RPBE+D3 run on ordered Ga0.75Al0.25P0.75As0.25 in #38, ε_[100] = -1.2%, uniaxial finished: calculated E_gap = 1.34 eV